MACE-MPA-0 (machine-learned potential) predicts that ordered Hf$_{0.75}$Zr$_{0.25}$O$_2$ [P1] has a ΔE$_f$ of -3.68 eV/atom.
DFT (PBEsol) gives Hg4SeTe3 [R3m] an elastic constant C$_{44}$ of 12.10 GPa, a Poisson's ratio from the Hill-averaged bulk and shear moduli of 0.356, a longitudinal sound speed in the polycrystalline material of 2.798 km s⁻¹, an isotropic aggregate V$_S$ of 1.321 km s⁻¹ and a Debye temperature (elastic) of 137.9 K.
PET-OMat-S (machine-learned potential) gives AgYTe$_2$ [R3m] a minimum optical phonon frequency ω$_{min}$ at the Γ point (imaginary modes negative) of 22.36 cm-1.
DFT (PBEsol) predicts that SnGe4 [R3m] (-1.6% uniaxial strain along [0001]) has a minimum optical phonon frequency ω$_{min}$ at the Γ point (imaginary modes negative) of 35.12 cm-1.
MS0 predicts that BeZnCd4S6 [Cm] has a V/N of 22.2 Å³/atom.
DFT (r2SCAN) predicts that SrMg$_2$H$_6$ [P4/mmm] has a V/N of 12.7 Å³/atom.
PBEsol+D3(BJ) gives ordered MgS$_{0.8}$Te$_{0.2}$ [R3m] a theoretical bandgap energy of 1.26 eV.
DFT (PBEsol) gives CaAgO$_2$ [C2/m] a G$_H$ of 45.33 GPa, a Hill-averaged Young's modulus of 118.8 GPa, a Poisson's ratio from the Hill-averaged bulk and shear moduli of 0.310, a longitudinal sound speed in the polycrystalline material of 5.381 km s⁻¹, an isotropic aggregate V$_S$ of 2.823 km s⁻¹ and a Debye temperature (elastic) of 398.4 K.
r²SCAN+SOC gives LaRh$_2$Pd$_4$ [I4/mmm] a ΔE$_f$ of -0.41 eV/atom.
DFT (r2SCAN) predicts that ordered NaIn$_{0.5}$Ga$_{0.5}$H$_2$ [Amm2] (+2.4% uniaxial strain along [001], other dimensions held) (remark: without LO-TO splitting) has a highest optical phonon frequency at Γ of 1659 cm-1.
DFT (r2SCAN) gives Ti$_4$GaSn [C2/m] a ⟨d$_{NN}$⟩ (Ga site, 12-fold coordination) of 2.889 Å.
DFT-LDA gives Mg$_2$CdI$_6$ [C2/m] a ΔE$_f$ of -1.24 eV/atom.
PET-OMat-S (machine-learned potential) gives Li$_2$AuAs [P6$_3$/mmc] (remark: without LO-TO splitting) a highest optical phonon frequency at Γ of 410 cm-1.
r²SCAN+rVV10 predicts that ordered SnS$_{0.5}$Se$_{1.25}$Te$_{0.25}$ [P3m1] has a V/N of 26.2 Å³/atom.
PET-MAD-S 1.6 (machine-learned potential) gives Y4HfZrN6 [C2/m] (-3.6% biaxial strain in the (001) plane) a minimum optical phonon frequency ω$_{min}$ at the Γ point (imaginary modes negative) of 124.2 cm-1.
DFT (r2SCAN) predicts that TaNbAg$_3$ [Cmcm] (remark: without LO-TO splitting) has a highest optical phonon frequency at Γ of 198 cm-1.